DFT results

PBE0 run on PbZnSSe (No. 187) finished: calculated smallest direct gap = 2.025 eV
PBE0 run on Pb₂ZrGeO₆ (No. 25) finished: calculated smallest direct gap = 4.134 eV
HSE06@PBE run on In₂Ga₂Se₃Te (No. 8), under biaxial strain of +1% in the (100) plane finished: calculated smallest direct gap = 0.534 eV
DFT (r2SCAN) run on 2H-SiC finished: calculated smallest direct gap = 4.476 eV; vs measured: SiC (cubic, F-43m): smallest direct gap = 6.0 eV (300 K)